HfTi3Se8 (space group I-42m) was studied in DFT (PBEsol), where its computed VBM–CBM gap equals 0.00 eV.
Within PW91, a nanosheet of Ba₃SnO₄ (+2% uniaxial strain along a shortest lattice vector, other dimensions held) is found to have a computed VBM–CBM gap of 0.95 eV.
Within DFT (PBE), ordered Hf₀.₅Ti₀.₅WO₄ (space group P2/m, No. 10) (+2.4% biaxial strain in the (001) plane, other dimensions held) is found to have a computed VBM–CBM gap of 0.00 eV.
CoCuAl₅ (space group Cm, No. 8) was studied in DFT (PBEsol), where its computed VBM–CBM gap equals 0.00 eV.
Within AM05, delta-WN (space group P-6m2, No. 187) is found to have a computed VBM–CBM gap of 0.00 eV.
A nanosheet of BiScSe₂Te was studied in revTPSS, where its computed VBM–CBM gap equals 0.90 eV.
BN (space group F-43m, No. 216) was studied in GW (G0W0@PBE), where its computed VBM–CBM gap equals 6.06 eV. Experimentally, BN (F-43m) has a band gap of 6.4 eV (cubic).
Within rSCAN, HfCrSb2 (space group P-3m1) (+1% biaxial strain in the (0001) plane) is found to have a computed VBM–CBM gap of 0.00 eV.
Within DFT (PBE), WC-type MoN (space group P-6m2, No. 187) is found to have a computed VBM–CBM gap of 0.00 eV. In experiments on MoN (hexagonal, ordered, P63mc), the band gap is 0 eV (a metal, no gap).
Within revTPSS, a nanosheet of MoO₃ (+2.4% biaxial strain in its plane) is found to have a computed VBM–CBM gap of 2.33 eV.
Within DFT-LDA, ScInGaN₃ (space group Imm2, No. 44) is found to have a computed VBM–CBM gap of 1.04 eV.
Within MS2, TaRuCu₂ (space group P4/mmm, No. 123) is found to have a computed VBM–CBM gap of 0.00 eV.
VSnS₄ (space group Imma, No. 74) was studied in DFT (PBE), where its computed VBM–CBM gap equals 0.00 eV.
Within DFT (PBE), Hf3Ti4N7 (space group R-3m) is found to have a computed VBM–CBM gap of 0.00 eV.
HfSi₃C₄ (space group P3m1, No. 156) was studied in DFT (PBE), where its computed VBM–CBM gap equals 1.16 eV.
HfTi3O8 (space group C222) was studied in PBE0, where its computed VBM–CBM gap equals 4.54 eV.